First-principles data

r²SCAN gives a Zn atom (bonded to 4 O; 3.92 Å from the defect) at interstitial H (charge +1; as a hydroxyl; nearest metals In at 2.5 Å, In at 2.5 Å, In at 2.6 Å, In at 2.7 Å and In at 3.5 Å) in amorphous In-Zn oxide (In:Zn = 1:2) (remark: not checked against measurements; a learned potential made the glass; includes a lasting rearrangement of the glass; without the cell's charged background, about 0.2 eV higher per unit of positive charge; with the core hole its sign may differ) an initial-state Zn 1s binding-energy shift (relative to its element's mean in the defect-free film) of -0.04 eV and an initial-state Zn 1s binding-energy shift (relative to the same atom without the defect) of 0.10 eV.
r²SCAN predicts that a Zn atom (bonded to 4 O; 3.24 Å from the defect) at an O vacancy with one H 2.2 Å away (charge -1; as H on metal; the missing O was bonded to 1 Ga and 3 Zn; the metals nearest to the vacant site are Ga at 1.5 Å, Zn at 1.7 Å, Zn at 1.8 Å, Zn at 2.0 Å and Ga at 3.3 Å) in amorphous gallium-zinc oxide (1:1 Ga:Zn) (remark: not checked against measurements; a learned potential made the glass; metals trap two of the electrons; without the cell's charged background, about 0.2 eV higher per unit of positive charge; with the core hole its sign may differ) has an initial-state Zn 1s binding-energy shift (relative to its element's mean in the defect-free film) of 0.22 eV and an initial-state Zn 1s binding-energy shift (relative to the same atom without the defect) of 0.03 eV.
r²SCAN predicts that a Zn atom (neighbours O at 1.93, 1.94, 2.09 and 2.19 Å; nearest metal Zn at 2.80 Å; 3.3 Å from the defect) at an O vacancy (charge +2; the missing O was bonded to 4 Zn; nearest metals Zn at 2.0 Å, Zn at 2.2 Å, Zn at 2.6 Å, Zn at 2.9 Å and Zn at 3.3 Å) in amorphous Ga-Zn oxide (Ga:Zn = 1:5) (remark: not checked against measurements; a learned potential made the glass; without the cell's charged background, about 0.2 eV higher per unit of positive charge; with the core hole its sign may differ) has an initial-state Zn 1s binding-energy shift (relative to its element's mean in the defect-free film) of 0.68 eV and an initial-state Zn 1s binding-energy shift (relative to the same atom without the defect) of 0.99 eV.